DFT results

With rev-vdW-DF2, we obtain for F loss from WOF4* to give WOF3* and F* on the Si-terminated (112) facet of tetragonal-phase WSi2 already carrying 12.1 O adatoms per nm² (simulation cell of 1.24 nm² in the surface plane) (remark: the barrier may be too high, as the path starts above the reactants' lowest state; the surface itself rearranges; the layer rearranges into a higher form than its reference, and a lower one may exist; may include a further rebuilding of the surface; DFT didn't follow the whole path; an earlier saddle may be higher) a W-F separation at the saddle point for the dissociating bond of 2.44 Å, a magnitude of the imaginary frequency at the transition state in the rigid-slab approximation of 53 cm^-1, a net charge on the adsorbate at the saddle point (Bader partitioning) of -1.80 e and a ZPE correction to the forward barrier of -0.03 eV.